Calculated properties

Q: What does rev-vdW-DF2 give for single Pd atom on free-standing ML 1H-TaS2 with one empty S column (in its adsorbed configuration)?
A: The Bader charge of Pd is -0.65 e, the Hirshfeld moment of Pd is 0.00 μB, the net spin moment is 0 μB and the shortest Pd-Ta distance is 2.56 Å.

Q: What does HSE06-D3(BJ)//r2SCAN+rVV10 with a CCSD(T) cluster correction give for the etch step (*N)3Si(NH2) + H2O(g) → (*N)3Si(OH) + NH3(g) (H2O replacing NH2) on (10-10) surface of β-Si3N4 terminated by NH2 (4.5 nm⁻²) and NH (4.5 nm⁻²) (1.32 nm² supercell) (remark: not checked against measurements)?
A: The adsorption energy before reaction (negative if bound) is -0.55 eV, the reaction energy (from the separated reactants to the separated products) is -0.62 eV, the reaction energy (from the separated reactants to the adsorbed products, before desorption) is -1.02 eV and the desorption energy of the gaseous product is 0.40 eV.

Q: What does r2SCAN on r2SCAN+rVV10 geometries give for a surface Ni atom (bonded to 4 Si, and to N of the adsorbate; 0.3 Å above the adsorbate-free surface's top heavy atom) beside intact adsorbed N2 on clean NiSi(010) slab (Miller indices referred to the Pnma cell with b shortest) (0.89 nm⁻² coverage) (remark: the thin slab distorts; the surface is metastable, as it has a lower form)?
A: The Bader charge of Ni (ground state) is -0.23 e and the Bader charge of Ni (with the core hole, counting its charge) is 0.10 e.

Q: What does HSE06 give for the vacancy–nitrogen complex (V(C)–N(C)) in 4H-SiC in P63mc (4H polytype, charge 0, spin 1/2, on the hexagonal site of C and the quasi-cubic site of C, about Cs symmetry, nucleus: Si with 4 C at 1.88 to 1.91 Å, 3.11 Å from the atom with the most spin, mean of 2 alike) (remark: the isotropic part lacks core polarization)?
A: The principal ²⁹Si hyperfine value (smallest in size) is -9.18 MHz, the principal ²⁹Si hyperfine value (middle in size) is -9.25 MHz and the principal ²⁹Si hyperfine value (largest in size) is -12.0 MHz.